First-principles data

SrAgCrTe3 in P21/m, no. 11, (0 1 0) face, 6.3 Å thin film / PBEsol+DMFT / calculated energy gap: 0.00 eV
Ag3Cu2 in P4mm, no. 99, (1 1 0) face, 4.0 Å thin film / HSE06 hybrid DFT / calculated energy gap: 0.00 eV
PdAg4Sn, (100) film, ca. 9 Å thick, in the ordered crystal's own setting, outermost Ag sites occupied by Cu / HSE06 hybrid DFT / calculated energy gap: 0.00 eV
LiAgUF8 in I-4m2 / HISS / calculated energy gap: 3.28 eV
Sn2PtS4Se2 in Cm, no. 8, sheet, layer count 2 / GLLB-SC / calculated energy gap: 1.70 eV
HfZr2CoNi2Al3 in Amm2, no. 38 / HSE06 hybrid DFT / calculated energy gap: 0.00 eV
MgAuZn2 in I-4m2, no. 119, (1 0 0) face, 10.1 Å thin film / HSE06 hybrid DFT / calculated energy gap: 0.00 eV
Ta2WMoC4 in P3m1 / r2SCAN meta-GGA / calculated energy gap: 0.00 eV